[PBEsol] Ni₃Pt (space group Pm-3m), on the lattice of Ni3Fe (remark: doubtful): avg. Fermi velocity vF = 2.379 10⁵ m/s